Calculated properties

When a Si–Y defect pair (Si_La–Y_La) in hexagonal La2O3 (charge +1, C1 but nearly Cs symmetry, local vibrational mode: the 3rd highest of 4, mainly a stretch of O-Si) is calculated with RPBE at r²SCAN's lattice (remark: its lab check passed, but had no case like this), the harmonic frequency is 783 cm-1. When substitutional Zr at the Ti site 3.8 Å below the Si/Ti-terminated Ti5Si3(0001) surface is calculated with RPBE on rescaled rev-vdW-DF2 geometries (remark: the same calculation in rev-vdW-DF2 missed its lab check on pure metals), the Zr-for-Ti substitution energy vs. solid zirconium and titanium is 0.62 eV. When near-interfacial V_N (H added) in Si3N4/Si(001) (3.7 Å from interface 1 on the amorphous Si3N4 side) is calculated with TASK (remark: one site in one model; one charge is only metastable; the same calculation in HSE06 missed its lab check), the (0/-1) charge transition level above the Si VBM is 2.36 eV. When a Be–O defect pair (Be_C–O_C) in C (Fd-3m) (defect charge of -2) is calculated with r²SCAN (remark: such values missed their lab check; one k-point can split like atoms by about 0.3 eV), the initial-state EB(defective) − EB(pristine) for C 1s, averaged over 2 atoms 2.7 Å from the defect center is -1.68 eV, the C 1s BE(defective) − BE(pristine), initial state only, 2-atom mean for the lower-valued of 2 kinds of site at 2.8 Å from the defect centre is -2.15 eV, the mean C 1s BE shift vs. defect-free bulk in the initial-state approximation (2 atoms 2.8 Å from the defect centre, higher-valued of 2 groups at this distance) is -2.02 eV and the initial-state EB(defective) − EB(pristine) for C 1s, averaged over 2 atoms 3.1 Å from the defect center is -0.98 eV. We ran r²SCAN+rVV10 on Zn/La co-doped SrZrO3 perovskite (1 Zn replacing Zr and 2 La replacing Sr per 8 f.u.) (lowest-energy config. found, stress = 0, SG P1, pseudocubic a ≤ b ≤ c) (remark: not checked against measurements) and found that its unit cell parameter a is 4.082 angstrom, its b is 4.090 angstrom, its c-axis lattice constant is 4.091 angstrom, its V/f.u. is 68.30 Å³, its ⟨B–X–B⟩ angle (B = octahedral cation, X = bridging anion) is 153.5 ° and its maximum deviation of the cell angles from 90° is 0.7 °. We ran r²SCAN ΔSCF on r²SCAN+rVV10 geometries on a C atom (bonded to 3 H and C; one of 6 alike) of intact adsorbed Ti(OiPr)4 on bare TiSi2 (001) substrate (C54 phase) (adsorbed at a surface density of 0.64 × 10¹⁴ per cm²) (remark: not checked against measurements; the thin slab distorts; the surface is metastable, as it has a lower form) and found that its initial-state part of the C 1s shift (relative to C bonded to 3 H and C in gaseous Ti(OiPr)4, after adding the adsorbate-free surface's work function) is 0.38 eV. When a Ca–Fe defect pair (Ca_Ga–Fe_Ga) in wurtzite GaN (charge -1, spin 5/2, about Cs symmetry, nucleus: Ga with 4 N at 1.90 to 1.96 Å, 3.21 Å from the atom with the most spin, mean of 2 alike) is calculated with DD-PBE0 on HSE06 geometries (remark: the isotropic part lacks core polarization), the isotropic hf interaction constant a of ⁶⁹Ga is 9.91 MHz and the axial hyperfine coupling constant b of ⁶⁹Ga (with A∥ = a + 2b) is 1.57 MHz. We ran DD-RSH-CAM on interstitial Cr in clausthalite (PbSe) (remark: a lower state may be missing; spin-orbit coupling matters here, and is left out; less sure for a partly filled d or f shell; a charge may not be stable; this method missed its lab check) and found that its trap level Et − Ev (2+/1+) is 0.24 eV and its trap depth Ec − Et (2+/1+) is 0.29 eV. We ran RPBE on rescaled r²SCAN geometries on an isolated [110] nanowire with a diameter of 0.81 nm, made of Mo3Al intermetallic (Pm-3n) (24 atoms per unit cell, composition Al6Mo18) (remark: not checked against measurements) and found that its formation energy per atom relative to the parent bulk crystal at 0 K is 1.253 eV per atom and its effective surface energy γ_eff at 0 K (excess energy per nominal area) is 2.65 J/m². We ran binary-encounter-Bethe (BEB) theory on G0W0 levels//ωB97X-D3(BJ) on gaseous WHF5 (name: pentafluorohydridotungsten) (remark: not checked against measurements) and found that its total ionisation cross section σ_ion for 15 eV electrons is 0.102 Å², its total ionisation cross section σ_ion for 20 eV electrons is 1.42 Å², its total ionisation cross section σ_ion for 30 eV electrons is 4.59 Å², its total ionisation cross section σ_ion for 50 eV electrons is 7.96 Å², its total ionisation cross section σ_ion for 70 eV electrons is 9.45 Å² and its total ionisation cross section σ_ion for 100 eV electrons is 10.2 Å². When the reaction MoCp(CO)(NO)* → MoCp(CO)* + NO* on Mo(321) is calculated with r²SCAN+rVV10//rev-vdW-DF2 (remark: the same calculation in rev-vdW-DF2 missed its lab check), the forward activation barrier from the adsorbed reactant is 0.46 eV. We ran DD-PBE0 on HSE06 geometries on a Sn–Sr defect pair (Sn_Hf–Sr_Hf) in monoclinic HfO2 (P21/c) (charge -1, spin 1/2, about C1 symmetry, nucleus: O with 3 Hf at 2.05 to 2.12 Å, 2.71 Å from the atom with the most spin) (remark: this charge is never the stable one) and found that its isotropic hyperfine parameter a for ¹⁷O is -4.63 MHz, its anisotropic ¹⁷O hyperfine coupling constant b (A∥ = a + 2b) is -3.81 MHz, its quadrupolar coupling constant χ of oxygen-17 is -0.68 MHz and its Voronoi spin population of the atom is 0.021 electrons.